DFT results

Q: What does RPBE give for CdZn3Se2Te2 (P-4m2)?
A: The calculated E_g is 0.71 eV.

Task: estimate the LDA result for Cr₂As (P4/nmm, No. 129) (remark: doubtful).
Answer: electronic DOS in a window of about ±0.4 eV centered on the Fermi energy 1.043 states/eV per atom

Task: estimate the PET-MAD-S 1.6 (machine-learned potential) result for MoTiN2 (P-6m2).
Answer: formation energy from the elements -1.15 eV/atom

Q: What does HSE06@PBE give for GeSi₂O₆ (C2, No. 5)?
A: The calculated E_g is 6.69 eV.

Task: estimate the PBE result for ZrPb₂GeN₄ (Cm, No. 8).
Answer: calculated min. direct gap 2.305 eV

Q: What does PBE+D3(BJ) give for Sn₄ZrS₁₀ (P3̄m1, No. 164)?
A: The harmonic mean of the directional hole effective masses is 0.997 m_0.

Task: estimate the PBEsol result for 18R-ZnS (R3m, No. 160) (-0.5% [0001] uniaxial strain).
Answer: length of lattice vector a 3.792 Å, c-axis length 55.48 Å, crystallographic density D_x 4.215 g/cc, average distance from each atom to its closest neighbor 2.317 Å, shortest Zn nearest-neighbour distance 2.315 Å and maximum first-shell bond length around zinc 2.321 Å
Measurements on unstrained ZnS (15R, R3m) find a = 3.82, c = 46.8 Å (hexagonal axes). Measurements on unstrained ZnS (phase not stated) find a density of 3980 kg/m³ (298 K).

Task: estimate the HSE06 result for ordered ScIn₀.₅Al₀.₅O₃ (P6̄m2, No. 187) (under an applied pressure of 16 GPa).
Answer: calculated E_g 4.71 eV

Q: What does PBEsol give for wurtzite GaN (P63mc) (-1.5% uniaxial strain along [0001])?
A: The lowest ω_opt(Γ) (< 0 if imaginary) is 136.3 1/cm, the average ε_∞ is 5.800 and the polarization-averaged long-wavelength refractive index is 2.408.
In experiments on unstrained GaN (P63mc), the electronic permittivity is 5.5 and the refractive index is 2.5 (298 K).

Q: What does PET-OMat-S (machine-learned potential) give for CuScSTe (Pmm2, No. 25) (-3% [001] uniaxial strain)?
A: The lowest ω_opt(Γ) (< 0 if imaginary) is 80.81 1/cm.

Q: What does r²SCAN give for α-Ti (P6₃/mmc, No. 194) (under uniaxial strain of +1.5% in the [11̄00] direction, other dimensions fixed) (remark: doubtful)?
A: The mean Fermi speed is 2.924 10⁵ m/s.

Q: What does PBEsol give for CoFeSi₄ (R3̄m, No. 166) (-1.2% isotropic strain within the (0001) plane)?
A: The length of lattice vector a is 3.734 Å, the c-axis length is 18.75 Å, the crystallographic density D_x is 4.996 g/cc, the average distance from each atom to its closest neighbor is 2.303 Å, the shortest Si nearest-neighbour distance is 2.300 Å and the maximum first-shell bond length around silicon is 2.323 Å.

Task: estimate the WC result for ordered Na₀.₅Li₀.₅FeBi (P4mm, No. 99).
Answer: net magnetization 0.81 Bohr magnetons per atom

Task: estimate the r2SCAN+D3(BJ) result for HgBr (I4/mmm, No. 139) (+0.8% [100] uniaxial strain).
Answer: effective mass of electrons 0.35 m_0

Task: estimate the PBEsol result for Au₄PO₄Br (C2/m, No. 12).
Answer: cell volume per atom 16.3 Å³ per atom

Task: estimate the PBEsol result for TaAlO₄ (Cmc2₁, No. 36) (-1.5% isotropic strain within the (001) plane).
Answer: energy relative to the unstrained structure 5.066 meV atom⁻¹ and mean in-plane normal stress in the tension-positive convention -4.492 GPa

Task: estimate the r²SCAN result for TlSe (I4/mcm, No. 140) (remark: doubtful).
Answer: electronic DOS in a window of about ±0.4 eV centered on the Fermi energy 0.223 states/eV per atom

Q: What does LDA give for Sn₃CdS₄ (P4mm, No. 99) (under an applied pressure of 6 GPa)?
A: The electronic DOS in a window of about ±0.2 eV centered on the Fermi energy is 0.262 states/eV per atom.

Task: estimate the PET-OMAD-S (machine-learned potential) result for Ag₆SiSb (Pmm2, No. 25).
Answer: cell volume per atom 17.4 Å³ per atom

Q: What does PBE give for GaKF₄ (I4̄m2, No. 119)?
A: The effective mass of electrons is 0.67 m_0.

Task: estimate the PBEsol result for L12 AuCu3 (Pm-3m) (-1.6% biaxial strain in the (001) plane).
Answer: electronic DOS in a window of about ±0.2 eV centered on the Fermi energy 0.281 states/eV per atom, energy relative to the unstrained structure 3.478 meV atom⁻¹ and mean in-plane normal stress in the tension-positive convention -2.929 GPa

Task: estimate the PET-OMat-S (machine-learned potential) result for ordered Na₀.₅Li₀.₅AuGe (Imm2, No. 44).
Answer: cell volume per atom 19.6 Å³ per atom

Task: estimate the r²SCAN result for AlMn₂ScAs (I4mm, No. 107) (ferromagnetic order) (remark: doubtful: it includes the strain energy of another functional's geometry).
Answer: formation energy from the elements -0.44 eV/atom

Q: What does SevenNet-l3i5 (machine-learned potential) give for ZrCe₃O₈ (P4/mmm, No. 123)?
A: The formation energy from the elements is -3.39 eV/atom.

Q: What does HSE06 give for Sc2Mn2N3Cl3 (P-6m2)?
A: The net magnetization is 0.72 Bohr magnetons per atom.

Task: estimate the rev-vdW-DF2 result for 1T-SnSe₂ (P3̄m1, No. 164) (-3% isotropic strain within the (0001) plane).
Answer: lowest ω_opt(Γ) (< 0 if imaginary) 116.8 1/cm

Task: estimate the revPBE result for WVO₅ (I4mm, No. 107) (fixed HfWO₅ cell).
Answer: electronic DOS in a window of about ±0.2 eV centered on the Fermi energy 0.341 states/eV per atom, spin polarization near the Fermi level 90.58 % and maximum atom-resolved spin moment 0.937 μ_B

Q: What does PBEsol give for MnSe₂ (Pa3̄, No. 205) (+1% isotropic strain within the (001) plane) (remark: not the ground state)?
A: The cell volume per atom is 16.5 Å³ per atom.

Q: What does PET-OMat-S (machine-learned potential) give for LiLaV2O7 (I-4m2) (+3% uniaxial strain along [110])?
A: The energy relative to the unstrained structure is 6.181 meV atom⁻¹ and the uniaxial tensile stress (negative in compression) is 5.522 GPa.

Task: estimate the PBEsol result for Al3InP4 (P-43m) (+1% uniaxial strain along [001], other dimensions held) (remark: without LO-TO splitting).
Answer: highest optical phonon frequency at Γ 419 1/cm

Task: estimate the PBE result for In₄NP₃ (R3m, No. 160) (-1% [11̄00] uniaxial strain).
Answer: energy relative to the unstrained structure 0.526 meV atom⁻¹ and uniaxial tensile stress (negative in compression) -0.738 GPa

Q: What does r²SCAN give for Ni₃IrSi₄ (Cc, No. 9)?
A: The cell volume per atom is 12.6 Å³ per atom.